Crystal  Symmetry  Functional  Average volume per atom [Å³/atom]
Sc5CuZn4  P4/mmm  r2SCAN meta-GGA  18.2
MnNi4Ta  F-43m, cubic  r2SCAN meta-GGA  12.1